Simulation summary

formula	space group	functional	remark	energy of formation [eV/atom]	experiment
rock-salt zirconium nitride	Fm-3m, #225	r²SCAN	-	-1.94	formation enthalpy = -364.91 kJ/mol (298 K)
TlLiSe₂	I-42d, #122	GGA-PBEsol	-	-0.59	-
CuNb	P6₃/mmc, #194	DFT-LDA	doubtful: it includes the strain energy of another functional's geometry	0.58	-
Pb₃HgF₈	Pm-3m, #221	DFT-LDA	-	-2.29	-
VZrB₂	P4/mmm, #123	GGA-PBEsol	-	-0.26	-
TiSiC2	P-4m2	r²SCAN	doubtful: it includes the strain energy of another functional's geometry	-0.24	-
HfZrC2	P4/mmm	r²SCAN	-	-1.10	-
GaBP₂	P3m1, #156	DFT-LDA	-	-0.17	-
HgZnAs	F-43m	r²SCAN	-	0.24	-
InPdAu₂	P3m1, #156	GGA-PBEsol	-	-0.11	-
InKSe₂	I4/mcm, #140	PET-OMAD-S (machine-learned potential)	-	-0.89	-
ZrTaC₂	P-6m2, #187	GGA-PBEsol	-	-0.21	-
Ti2MoCN2	P3m1	WC	doubtful: it includes the strain energy of another functional's geometry	-1.36	-
Cd₂Li₅	R-3m, #166	PW91	-	-0.21	-
CaP₆	Pm-3m, #221	GGA-PBEsol	-	0.59	-
RuIrCuAg	P4mm	PET-OMat-S (machine-learned potential)	-	0.16	-